[LAK on r2SCAN geometries] amorphous oxide with a metal composition of In:Ga:Zn = 2:1:3, Ga atom (bonded to 4 O; 3.95 Å from the defect) at an O vacancy (charge 0; the missing O was bonded to 1 In and 3 Zn; nearest metals In at 1.4 Å, Zn at 1.9 Å, Zn at 2.0 Å, Zn at 2.2 Å and Zn at 3.2 Å) (remark: such values missed their lab check; a learned potential made the glass): gallium-71 quadrupolar coupling C_Q = 13.2 MHz
[HSE06 on r2SCAN geometries] amorphous oxide with a metal composition of In:Ga:Zn = 1:3:6, H atom (neighbours Zn at 1.63 Å (which has 2 O), Zn at 1.69 Å (3 O); nearest O at 2.59 and 2.66 Å) at an O vacancy holding one H (charge 0; as H on metal; the missing O was bonded to 1 Ga and 3 Zn; nearest metals Zn at 1.6 Å, Ga at 1.8 Å, Zn at 2.2 Å, Zn at 2.7 Å and Zn at 3.5 Å) (remark: a learned potential made the glass; this form is never the stable one in HSE06): Ns↑ − Ns↓ in the atom's PAW sphere = 0.038 electrons
[LAK on r2SCAN geometries] amorphous In-Zn-O with In:Zn = 1:5, O atom (bonded to 2 In and 2 Zn at 1.95 to 2.37 Å), quenched sample no. 4, free of defects (remark: such values missed their lab check; a learned potential made the glass): oxygen-17 quadrupolar coupling C_Q = -2.01 MHz
[DFT-PBEsol] clean Mo(110), band of the Pt-C stretch of CH3 bonded to two Mo and Pt (mixed with the Pt-C stretch of CH3 bonded to Pt; one mode per cell) at the reacting site after the step Pt(MeCp)Me3 → Pt(MeCp)Me2* + Me*, in-plane cell area of 1.1 nm² (remark: not checked against measurements; other bonds also changed, which the equation doesn't show; the product may have lower forms): out-of-plane IR intensity per cell = 0.4 km/mol
[rev-vdW-DF2] loss of one H atom from adsorbed HCOOH to the Ru(0001) surface, leaving HCOO* and H*, at a fluorine precoverage of 11.8 atoms per nm², in-plane cell area 1.02 nm² (remark: this method missed its lab check on clean surfaces' barriers): ETS − EIS, with the adsorbed reactant as initial state = 1.71 eV, activation barrier for the back reaction starting from separately adsorbed products = 0.73 eV, transition-state level on the energy profile, with the gas-phase reactant as zero = 0.37 eV, transition-state energy relative to that on the clean surface, both referenced to the gas phase = 0.89 eV
[DFT-r2SCAN] 3C-SiC (F-43m) with Se on 3.12% of the C sites (1.5×10²¹ cm⁻³), periodic array of neutral dopants, at the undoped r2SCAN lattice, no spin-orbit coupling (remark: not checked against measurements): change in VBM energy due to doping, with the host atom cores as reference = -0.085 eV, remaining spectral weight at the top of the valence band = 99 %, selenium character of the valence band edge = 3.0 %, ΔEC on doping (host-core aligned) = -0.190 eV, unfolded weight at the conduction band edge Ec = 99 %, fraction of the conduction band edge state on selenium = 2.7 %
[DD-r2SCAN] alpha-Al2O3 (R-3c), defect pair of a C-for-Al substitution and a La-for-Al substitution (CAl–LaAl), most favourable atomic arrangement for each defect charge (remark: not checked against measurements): relaxation volume in charge state +1 with the Fermi level at the valence band maximum = 19.6 Å^3, V_rel (q = +1, EF = CBM) = 27.7 Å^3, ∂E^f/∂ε_biax, (001) plane, tensile ε > 0, q = +1, EF = VBM = -436 meV/%, strain sensitivity of the defect formation energy under [100] uniaxial tensile stress, signed minimum over orientations (q = +1, Fermi level at VBM) = -190 meV/%, formation energy change per unit tensile strain under [100] uniaxial stress, highest value over orientations, q = +1, EF at the valence band maximum = -123 meV/%
[binary-encounter-Bethe (BEB) theory on G0W0 levels//ωB97X-D3(BJ)] gaseous SeH(tBu), name: (tert-butyl)hydridoselenium (remark: not checked against measurements): electron energy at the peak of the ionisation cross section = 67 eV
[r2SCAN on r2SCAN+rVV10 geometries] clean Pt(111), adsorbed product of the step MoF6 → MoF5* + F*, 0.94 nm⁻² coverage (remark: the program warned about the relaxation's electronic state; the product may have lower forms): WF after adsorption = 6.74 eV
[DD-r2SCAN] β-N4Si3, defect pair of an Al-for-Si substitution and a H interstitial defect (Al_Si–H_i), spin-polarized, total moment 1 μB at charge state -1 and 0 μB at charge state -2 (remark: one charge is never the lowest (negative U); it has rearranged away from the named sites; the pair isn't bound at some charges): ΔQ (-1/-2) = 2.93 amu^½ Å, ΔR_max between charge states -1 and -2 = 0.81 Å
[HSE06 on r2SCAN geometries] low-density amorphous InGaZnO4 (5.24 g/cm³), O atom (bonded to 1 In, 1 Ga and 1 Zn; 3.09 Å from the defect) at an O vacancy with one H 2.4 Å away (charge -1; as H on metal; the missing O was bonded to 1 Ga and 2 Zn; the metals nearest to the vacant site are Zn at 1.5 Å, Ga at 1.6 Å, Zn at 1.6 Å, Zn at 3.5 Å and Ga at 3.6 Å) (remark: such values missed their lab check; a learned potential made the glass; metals trap two of the electrons, and in HSE06 such forms are almost never as stable as charge +1): oxygen-17 quadrupolar coupling C_Q = 5.21 MHz
[rev-vdW-DF2] clean Al(111), ordered monolayer of the phosphonic acid C10H6F17O3P (R-PO(OH)2 → RPO3H* + ½ H2, R = 1H,1H,2H,2H-perfluorodecyl), coverage 3.63 molecules nm⁻², 1 per surface cell (remark: this kind of calculation missed its lab check; such changes were mostly too negative; a thicker slab binds a little more weakly): Φ_coated − Φ_uncoated = 0.50 eV
[rev-vdW-DF2] NH2 on Ru/Si-terminated RuSi(110) (CsCl type) with 6.2 N/nm² precoverage, in-plane cell area 0.97 nm² (remark: the surface itself rearranges; an adsorbed state may be short-lived): shortest interfacial N–Si bond, adsorbate N to surface Si = 1.77 Å, shortest interfacial N–Ru bond, adsorbate N to surface Ru = 2.33 Å, N–H bond distance in the adsorbate = 1.02 Å
[PBEsol (partly with r2SCAN force constants) + T-matrix and Boltzmann transport] wurtzite OZn, N-for-O substitution (NO), neutral charge state, 1 unpaired electron, defect concentration 1 × 10²⁰ cm⁻³ (remark: the same calculation in r2SCAN missed its lab check; leaves out scattering by the defect's spin or reorientation; the change in the bonds probably reaches beyond the atoms calculated; sensitive to a small gap between the defect's levels): mode-averaged phonon-defect scattering rate at ν = 1.5 THz = 1.2 ns⁻¹, mode-averaged phonon-defect scattering rate at ν = 2 THz = 3.9 ns⁻¹, mode-averaged phonon-defect scattering rate at ν = 3 THz = 19 ns⁻¹, mode-averaged phonon-defect scattering rate at ν = 4 THz = 16 ns⁻¹
[transition-state theory on ωB97M-V//r2SCAN+rVV10] hydroxylated bixbyite In2O3(111), with 3.4 bridging OH per nm², reaction OH* + H2O2 → OOH* + H2O (surface group's replacement), 1.78 nm² cell (remark: not checked against measurements; a higher saddle may lie on the way; the barrier may be largely the molecule's release from another site; the products lie above the transition state; the saddle may be that of another motion): common logarithm of the rate constant in s⁻¹ for the adsorbed reactant to cross the barrier at 100 °C = 7.9, common logarithm of the rate constant in s⁻¹ for the adsorbed reactant to cross the barrier at 200 °C = 9.1, common logarithm of the rate constant in s⁻¹ for the adsorbed reactant to cross the barrier at 300 °C = 9.8, common logarithm of the rate constant in s⁻¹ for the adsorbed reactant to cross the barrier at 400 °C = 10.4
[HSE06+D3(BJ)//r2SCAN+rVV10] a 2-atom Mn cluster on monolayer MoSe2, lowest form found, unreacted with the surface (remark: the same calculation in r2SCAN+rVV10 missed its lab check; rests on an intact structure that is metastable against reacting with the surface): island binding energy per atom with respect to well-separated adatoms (> 0 if bound) = 0.25 eV, detachment energy of one atom to an isolated adatom = 0.49 eV, cohesive energy per atom of the adsorbed cluster, including its bonding to the surface, vs. free atoms (positive = bound) = 1.04 eV
[DD-PBE0 on HSE06 geometries] zincblende Si0.5Ge0.5 (F-43m), Cd-for-Si substitution (CdSi), an ordered alloy, charge -1, spin 1/2, about Cs symmetry, nucleus: Si with 4 Ge at 2.39 to 2.41 Å, 6.2 Å from the atom with the most spin, mean of 2 alike (remark: sensitive to the k-mesh): Voronoi spin population of the atom = 0.026 electrons
[optB88-vdW//rev-vdW-DF2] Me-amd* → CH3NC(CH3)NCH2* + H* on the (110) surface of RuAl, Al/Ru-terminated, Me-amd: N,N'-dimethylacetamidinate (remark: the same calculation in rev-vdW-DF2 missed its lab check): ETS − EIS, with the adsorbed reactant as initial state = 0.58 eV
[DFT-r2SCAN] CoSi (P2_13), hydrogen trapped by the cobalt vacancy, H coordinated by 2 Co and 1 Si: minimum H-Co distance = 1.60 Å, minimum H-Si distance = 2.08 Å, distance from H to the nearest ideal Co lattice site (vacant) = 1.38 Å
[r2SCAN+rVV10] bare TiO2 anatase (101) surface, F atom (in F3Si; bonded to Si; one of 2 alike) of reacted SiF4 (split into F3Si (on O and Ti) and F (on Ti)), 0.86 nm⁻² coverage (remark: other products may be lower): fluorine–silicon bond length = 1.56 Å, vertical position with respect to the top non-H surface atom prior to adsorption = 2.4 Å
[ωB97M-V//r2SCAN+rVV10] clean AlSb(110), reaction Zn(CH3)2(g) → ZnCH3* + CH3* (dissociative adsorption; ZnCH3 goes to the Sb atom and CH3 to the Al atom) at two bonded surface atoms (bare Al and bare Sb), 1.61 nm² cell (remark: not checked against measurements): binding energy before reaction (negative if bound) = -1.04 eV, product energy referenced to the separated reactants = -1.62 eV
[DFT-r2SCAN] Si(100)-(2×1) with H-saturated dimers (1 H on each dimer Si), one impact of a neutral 50 eV Ar atom, normal incidence, b(H) = 0.35 Å and b(Si) = 0.28 Å, with H 1.4 Å above the top and Si at it, Ts = 0 K (remark: not checked against measurements; not converged with the k-mesh; one trajectory, not a mean): post-impact energy of the relaxed slab and all species leaving it, kinetic energy excluded, with respect to the original slab and the isolated projectile = 9.49 eV
[r2SCAN on HSE06 geometries] rutile GeO2 (P4_2/mnm), defect pair of an As-for-Ge substitution and a missing Ge atom (AsGe–VGe), charge -2, spin 1/2, about C1 symmetry, nucleus: O with 3 Ge at 1.87 to 1.91 Å, 2.67 Å from the atom with the most spin (remark: in a test radical the isotropic part was over 25% off the all-electron value): ¹⁷O Fermi contact term = -3.00 MHz, electron–nuclear dipolar coupling constant T for ¹⁷O (A∥ = A_iso + 2T) = -4.25 MHz
[PBE0-D3(BJ)/SMD//B3LYP-D4] the aqueous cleavage of the In-As bond of In(OH)2(H2O)-AsH2 (a cluster model of InAs) by acid hydrolysis with H3O⁺, 6 further explicit waters, etchant at 1 mol/L, hydrolysis (remark: this method missed its lab check; includes the metal's uptake of water; the metal may hold too few waters): G_rel of the reactant complex (RC) at 25 °C, with the infinitely separated reactants set to zero = -49.8 kJ/mol, Gibbs energy of the first transition state relative to the separated reactants, 3 H transfers, 25 °C = 34.0 kJ/mol, G_rel of the intermediate (bond retained, no new ligand but H₂O on the metal, T = 25 °C, isolated reactants as zero) = -5.6 kJ/mol, Gibbs free energy of the product complex relative to the separated reactants at 25 °C = 3.2 kJ/mol